Formula & Space group & System & Functional & Remark & Result \\
\hline
a-In–Ga–Zn–O with cation ratio In:Ga:Zn = 10:1:1 & - & O atom (bonded to 4 In; 2.82 Å from the defect) at an O vacancy holding one H (charge -1; as H on metal; the missing O was bonded to 4 In; nearest metals In at 2.0 Å, In at 2.5 Å, In at 2.5 Å, Ga at 2.7 Å and In at 3.2 Å) & DFT-r2SCAN & not checked against measurements; a learned potential made the glass; it may ionize in a larger cell; metals trap two of the electrons, and in HSE06 such forms are almost never as stable as charge +1; includes a lasting rearrangement of the glass; without the cell's charged background, about 0.2 eV higher per unit of positive charge; with the core hole its sign may differ & initial-state contribution to the O 1s binding energy shift from the average over O atoms in the defect-free film 0.01 eV; change in the atom's initial-state O 1s binding energy on introducing the defect -0.24 eV \\
amorphous In-Ga oxide (In:Ga = 3:1) & - & O atom (bonded to 2 In and 1 Ga; 3.63 Å from the defect) at an O vacancy holding one H (charge +1; as H on metal; the missing O was bonded to 4 In; nearest metals In at 2.0 Å, In at 2.2 Å, In at 2.4 Å, In at 2.6 Å and In at 3.3 Å) & DFT-r2SCAN & such values missed their lab check; a learned potential made the glass & oxygen-17 quadrupolar coupling C_Q 4.67 MHz; η$_{Q}$ 0.79 \\
wurtzite AlN & P63mc & Ca on Al's site next to Ga on Al's site, charge 0, spin 1/2, about C1 symmetry, nucleus: Al with 4 N at 1.87 to 1.90 Å, 4.51 Å from the atom with the most spin & PBEsol on HSE06 geometries & - & e²qQ/h of ²⁷Al -2.22 MHz; net unpaired spin inside the atomic Voronoi polyhedron 0.005 electrons \\
conversion of S(O)$_{2}$(OH)(OOH) and SiH(OH)(SiH$_{3}$)$_{2}$ to H$_{2}$SO$_{4}$ and SiH(OH)(SiH$_{3}$)(OSiH$_{3}$) in an aqueous medium & - & in pure water, 1 M undissociated molecules, continuum solvation only & r2SCAN-D4/SMD//B3LYP-D4 & checked against only a few measurements & ΔG at 25 °C -528.9 kJ mol⁻¹ \\
isolated slab with 6 metal-atom layers built from bulk ferroelectric Pca21 HfO$_{2}$ in the (111) orientation & - & 1×2 slab, polar direction c, coverage of 2 OH⁻ (positive face) and 2 H⁺ (negative face) per 90 Å² cell, 1 substitutional Si per cell on the Hf sublattice in the negative face's first cation plane & LDA on r2SCAN+rVV10 geometries & the same calculation in r2SCAN+rVV10 missed its lab check & silicon segregation energy ΔE$_{seg}$ (zero at the film center, negative = more stable) -0.982 eV per Si \\
surface reaction NH$_{3}$* + O* → NH$_{2}$* + OH* on the Al-terminated NiAl(100) surface & - & - & optB88-vdW//rev-vdW-DF2 & the same calculation in rev-vdW-DF2 missed its lab check; a lower minimum lies just before the saddle & energy barrier measured from the isolated adsorbed reactants 0.04 eV \\
Mo & Im-3m & (100) cleavage through a layer of substitutional Zn on Mo sites, Γ_Zn = 2.52 nm⁻² (1 per 4 primitive 2D cells), cell charge q = 0, cleaved between atomic planes spaced by 1.58 Å & r2SCAN+rVV10 on r2SCAN geometries & the same calculation in r2SCAN missed its lab check; r2SCAN probably overstates the clean faces' magnetism & change in relaxed work of separation per Zn atom (bulk-to-surface segregation energy, negative if embrittling) -1.97 eV; relaxed (W$_{sep}$ − W$_{sep}$,pure)/W$_{sep}$,pure -10.6 % \\
a-In–Ga–Zn–O with cation ratio In:Ga:Zn = 1:1:2 & - & In atom (bonded to 6 O at 2.12 to 2.39 Å), sample 8, generated by quenching, no defect introduced & DFT-r2SCAN & such values missed their lab check, which had only other elements; a learned potential made the glass & quadrupole coupling constant C_Q of ¹¹⁵In 175 MHz; η$_{Q}$ 0.49 \\
monoclinic CoGe & - & - & TASK & not checked against measurements & ballistic conductance per unit area across the (001) plane 0.433 ×10¹⁵ S/m²; ballistic conductance per unit area across the (100) plane 0.344 ×10¹⁵ S/m²; ballistic conductance per unit area across the (010) plane 0.945 ×10¹⁵ S/m²; ballistic conductance per unit area across the (110) plane 0.906 ×10¹⁵ S/m²; ballistic conductance per unit area across the (101) plane 0.419 ×10¹⁵ S/m²; ballistic conductance per unit area across the (011) plane 0.834 ×10¹⁵ S/m² \\
Si$_{2}$H$_{6}$* → SiH$_{3}$SiH$_{2}$* + H* on Rh(111) precovered with 11.9 F/nm² & - & surface cell area 1.01 nm² & harmonic transition-state theory on RPBE//rev-vdW-DF2 & an adsorbed state may be short-lived; it may split as it lands; the saddle has no imaginary mode on a rigid slab; may be too fast, as any rise to the separated fragments isn't counted; a reactant or product has no intact minimum; the reactant is unbound in this method, so this means little & 200 °C forward rate constant, log10(k/s⁻¹) 10.7; 300 °C forward rate constant, log10(k/s⁻¹) 11.1; 400 °C forward rate constant, log10(k/s⁻¹) 11.3 \\
Rh(CO)$_{2}$* → Rh(CO)* + CO* on the Al/Rh-terminated RhAl(110) surface with 11.9 preadsorbed Al atoms/nm² & - & surface cell area 1.01 nm² & harmonic transition-state theory on rev-vdW-DF2 & this method missed its lab check on clean surfaces' barriers; the surface itself rearranges; the barrier may be too high, as the path starts above the reactants' lowest state & log10 of the reverse rate coefficient in s⁻¹ per surface site at 300 °C, for unit coverages of the reacting species 3.8 \\
amorphous In-Ga-Zn oxide (In:Ga:Zn = 3:1:1) & - & O atom (bonded to 2 In and 1 Ga; 2.73 Å from the defect) at an O vacancy with one H 2.7 Å away (charge -1; as H on metal; the missing O was bonded to 4 In; the metals nearest to the vacant site are In at 1.9 Å, In at 2.3 Å, In at 2.6 Å, In at 2.7 Å and In at 2.8 Å) & DFT-r2SCAN & not checked against measurements; a learned potential made the glass; it may ionize in a larger cell; metals trap two of the electrons, and in HSE06 such forms are almost never as stable as charge +1; without the cell's charged background, about 0.2 eV higher per unit of positive charge; with the core hole its sign may differ & initial-state contribution to the O 1s binding energy shift from the average over O atoms in the defect-free film 0.00 eV; change in the atom's initial-state O 1s binding energy on introducing the defect 0.27 eV \\
cuprite Cu$_{2}$O & - & complex formed by Cl at the O position and a vacant O site, lowest-energy configuration for each charge state & DFT-HSE06 & not checked against measurements & relaxation volume in charge state +1 with the Fermi level at the valence band maximum 2.3 Å³; Ω$_{rel}$ for q = +1 with E$_{F}$ at the conduction-band minimum 6.2 Å³; lower bound over defect orientations of the formation energy change per unit tensile biaxial strain in the (001) plane, charge +1, Fermi level at VBM -6 meV/%; maximum dE_f/dε over defect orientations for biaxial tensile strain in the (001) plane, q = +1, E$_{F}$ at the VBM -3 meV/%; dE_f/dε for uniaxial stress ∥ [110] (ε > 0 in tension, q = +1, E$_{F}$ = E$_{VBM}$, min. over orientations) -7 meV/%; maximum strain derivative of the defect formation energy over orientations, uniaxial tension along [110], charge state +1, Fermi level at the VBM 3 meV/% \\
corundum-type Ga$_{2}$O$_{3}$ & - & Cd at the Ga position, each chemical potential set to the energy per atom of the pure element & rev-vdW-DF2 with HSE06 band edges & not checked against measurements & formation energy for E$_{F}$ in the middle of the band gap 3.75 eV; stable charge state q at midgap E$_{F}$ -1 e \\
initially unpassivated silver (100) surface with oxygen adsorbed to an areal density of 3.0 atoms/nm² & - & 1.33 nm² surface cell & r2SCAN+rVV10 & from a provisional projection & mean ICOHP in the starting surface of the silver–silver back bonds that remain intact, surface Ag subsequently bonded to 1 added O -0.65 eV; final-state average ICOHP of the unbroken back bonds to Ag of surface Ag atoms having 1 added O neighbors -0.60 eV \\
reaction H2O* + O* → 2 OH* on Al/Co-terminated CoAl(110) precovered with 13.2 O per nm² & - & surface cell area 0.91 nm² & rev-vdW-DF2 & not checked against measurements; the surface itself rearranges; the layer rearranges into a higher form than its reference, and a lower one may exist; an adsorbed state may be short-lived; may include a further rebuilding of the surface & reaction energy for separately adsorbed reactants and products -2.15 eV \\
saturated GaN(10-10) with one Ga–NH$_{2}$ bond per topmost Ga and one N–H bond per topmost N & - & band of the N-H stretch of weakly hydrogen-bonded NH bonded to three Ga (one mode per cell) at the reacting site before the step N-H* + SiMe3(NMe2) → N-SiMe3* + HNMe2, cell area 1.0 nm² & rev-vdW-DF2 & - & harmonic vibrational wavenumber ν̃ 3214 cm^-1 \\
elementary step SiH$_{3}$Cl* → SiH$_{2}$Cl* + H* on tetragonal WSi$_{2}$(112) (Si termination) with CH$_{3}$ pre-adsorbed at 4.8 per nm² & - & surface cell area 1.24 nm² & harmonic transition-state theory on rev-vdW-DF2 & this method missed its lab check on clean surfaces' barriers; the surface itself rearranges; the layer rearranges into a higher form than its reference, and a lower one may exist & 200 °C forward rate constant, log10(k/s⁻¹) -1.0; 300 °C forward rate constant, log10(k/s⁻¹) 1.3; 400 °C forward rate constant, log10(k/s⁻¹) 2.9; log10 of the reverse rate coefficient in s⁻¹ per surface site at 300 °C, for unit coverages of the reacting species 0.2; log10 of the reactive sticking coefficient at 300 °C, neglecting site blocking by the layer -12.4 \\
mono-F-terminated Ge(110), one F per top-layer Ge & - & etch step (*Ge)(*GeF)2GeF + F(g) → (*GeF)2GeF2 + *Ge• (F• breaking the Ge-Ge back bond), 1.36 nm² surface cell & rev-vdW-DF2//r2SCAN+rVV10 & not checked against measurements & product energy with respect to the separated reactants -3.26 eV \\
non-crystalline Ga-Zn oxide of metal composition Ga:Zn = 1:1 & - & O atom (bonded to 2 Ga and 1 Zn; 3.42 Å from the defect) at an O vacancy (charge +2; the missing O was bonded to 2 Ga and 1 Zn; nearest metals Ga at 2.7 Å, Ga at 3.2 Å, Ga at 3.3 Å, Zn at 3.4 Å and Ga at 3.5 Å) & DFT-r2SCAN & such values missed their lab check; a learned potential made the glass; includes a lasting rearrangement of the glass & oxygen-17 quadrupolar coupling C_Q 4.04 MHz; η$_{Q}$ 0.62 \\
ScAl & Pm-3m & Ta migration by the vacancy mechanism, on Sc's site, paired with a vacancy of Sc & PBEsol on r2SCAN geometries & not checked against measurements & E$_{b}$(solute–vacancy), with E$_{b}$ > 0 for attraction 0.19 eV \\
baddeleyite (ZrO$_{2}$) & - & Ga at the Zr position, charge +1, spin 1, about C1 symmetry, nucleus: O with 3 Zr at 2.03 to 2.18 Å, 2.89 Å from the atom with the most spin & DFT-HSE06 & a lower, rearranged state exists & PAW-sphere p spin population of the atom 0.023 electrons \\
the reaction CH3CH2I* → CH3CHI* + H* on Ru(0001) precovered with 5.9 Cl per nm² & - & 1.02 nm² cell & rev-vdW-DF2 & this method missed its lab check on clean surfaces' barriers; the barrier may be too high, as the path starts above the reactants' lowest state; any barrier to entering the layer is left out & apparent activation energy relative to the gas-phase reactant -0.19 eV \\
α-cristobalite SiO2(101) with 4.9 single silanols per nm² & - & band of the Hf-Cl stretch of Cl bonded to Hf (one mode per cell) at the reacting site after the step O-HfCl3* + H2 → O-HfHCl2* + HCl (earlier: HfCl4 binds at O-H and loses Cl as HCl), 1.6 nm² cell & rev-vdW-DF2 & not checked against measurements; the product may have lower forms & infrared intensity per cell for polarization perpendicular to the surface 41 km/mol \\